The 151Eu Mössbauer spectrum of EuRuO4 (Pbcn) was studied in r2SCAN meta-GGA, where its Eu IS vs. EuF3 equals -0.1 mm/s.